Simulation summary

DD-r2SCAN gives a complex of zirconium incorporated on the silicon sublattice and zirconium incorporated on the silicon sublattice in quartz (SiO2) (#154) (lowest-energy configuration for each charge state) (remark: the pair may not be bound; not checked against measurements) an ε(0/1+) − Ev of 2.62 eV.
r2SCAN+rVV10 with HSE06 band edges gives manganese incorporated on the aluminum sublattice in ordered In0.75Al0.25As (#215) (chemically ordered alloy) (remark: not converged with the cell's size; spin-orbit coupling matters here, and is left out; less sure for a partly filled d or f shell; this method missed its lab check) an ε(1-/0) − Ev of 0.20 eV and an Ec − ε(1-/0) of 0.84 eV.
r2SCAN with HSE06 band edges gives interstitial H in Zn4SeS3 (P-43m) (an ordered alloy) (remark: a lower state may be missing; the host's gap may be too narrow) an ε(1-/1+) − Ev of 1.89 eV and an Ec − ε(1-/1+) of 1.15 eV.
HSE06 gives a complex of a vacant nitrogen site and scandium incorporated on the gallium sublattice in gallium nitride (GaN) (lowest-energy configuration for each charge state) (remark: not checked against measurements) an ε(0/1+) − Ev of 2.69 eV, a linear pressure coefficient of ε(+1/0) − E_VBM of -4 meV/GPa and a pressure coefficient of the (+1/0) transition level relative to the conduction band, as depth below the CBM of 42 meV/GPa.
HSE06 gives Ga on Sn's site next to Ta on Sn's site in rutile SnO2 (P42/mnm) (in its lowest form at each charge) (remark: not checked against measurements) an ε(0/1+) − Ev of 0.34 eV, a linear pressure coefficient of ε(+1/0) − E_VBM of -8 meV/GPa and a pressure coefficient of the (+1/0) transition level relative to the conduction band, as depth below the CBM of 63 meV/GPa.
DD-RSH-CAM gives boron incorporated on the selenium sublattice in rhombohedral Bi2Se3 (#166) (substitutional site 3a, coordination number 6 with Bi ligands, mean bond length at the site 3.07 Å) (remark: spin-orbit coupling matters here, and is left out; a charge may not be stable; this method missed its lab check) an ε(3-/3+) − Ev of 0.73 eV and an Ec − ε(3-/3+) of 0.01 eV.
DD-PBE0 on r2SCAN geometries gives an extra Rh atom in amorphous Si2N2O (mean over cells' lowest sites) (remark: not checked against measurements; a learned potential made the glass; the guest binds to a flaw of the glass in some cells) an ε(1+/2+) − Ev of 1.36 eV, an ε(0/1+) − Ev of 2.11 eV and an ε(1-/0) − Ev of 3.10 eV.
HSE06 gives a complex of the hydrogen interstitial and aluminum incorporated on the silicon sublattice in Si2N2O (#36) (lowest-energy configuration for each charge state) (remark: not checked against measurements) an ε(0/1+) − Ev of 0.03 eV, a linear pressure coefficient of ε(+1/0) − E_VBM of 11 meV/GPa and a pressure coefficient of the (+1/0) transition level relative to the conduction band, as depth below the CBM of 46 meV/GPa.